Q: What does DD-r²SCAN give for a niobium dopant on a hafnium site in monoclinic HfO2 in P21/c, No. 14 (ground-state structure at each charge state q) (remark: not checked against measurements)?
A: The ΔV_rel (q = -1, E_F = E_V) is 3.4 Å^3 and the V_rel (q = -1, E_F = CBM) is 2.2 Å^3.

Task: estimate the DD-r²SCAN result for the complex formed by an aluminum vacancy and a carbon dopant on an aluminum site in α-Al2O3 (ground-state structure at each charge state q) (remark: the spin is unsure; not checked against measurements).
Answer: relaxation volume in charge state 0 4.9 Å^3

Q: What does HSE06 hybrid DFT give for the complex formed by a scandium dopant on an aluminum site and a boron dopant on an aluminum site in AlN (ground-state structure at each charge state q) (remark: not checked against measurements)?
A: The relaxation volume in charge state 0 is -3.5 Å^3, the dE_f/dε for biaxial strain in the (001) plane, tension positive, q = 0 is 20 meV/%, the strain sensitivity of the defect formation energy under [100] uniaxial tensile stress, signed minimum over orientations (q = 0) is -9 meV/% and the strain derivative of the defect formation energy for uniaxial stress along [100] (tensile strain positive), charge state 0, maximum over defect orientations is 18 meV/%.

Task: estimate the r2SCAN meta-GGA result for the complex formed by a chlorine dopant on a carbon site and a boron dopant on a silicon site in 4H-SiC (ground-state structure at each charge state q) (remark: not checked against measurements).
Answer: ΔV_rel (q = +1, E_F = E_V) 4.6 Å^3, V_rel (q = +1, E_F = CBM) 4.9 Å^3, strain derivative of the defect formation energy, dE_f/dε, for biaxial tension in the (001) plane, q = +1, E_F at the VBM -190 meV/%, strain sensitivity of the defect formation energy under [100] uniaxial tensile stress, signed minimum over orientations (q = +1, Fermi level at VBM) -102 meV/% and max. dE_f/dε over orientations (uniaxial stress ∥ [100], tensile ε > 0, q = +1, E_F = E_VBM) -41 meV/%

Q: What does HSE06 hybrid DFT give for Bi on Si's site next to interstitial N in diamond cubic Si in Fd-3m (in its lowest form at each charge)?
A: The relaxation volume in charge state 0 is 22.9 Å^3, the (dE_f/dε_∥)_min over orientations, (001) biaxial strain, tension positive, q = 0 is -204 meV/%, the (dE_f/dε_∥)_max over orientations, (001) biaxial strain, tension positive, q = 0 is -120 meV/%, the strain sensitivity of the defect formation energy under [110] uniaxial tensile stress, signed minimum over orientations (q = 0) is -140 meV/% and the strain derivative of the defect formation energy for uniaxial stress along [110] (tensile strain positive), charge state 0, maximum over defect orientations is -26 meV/%.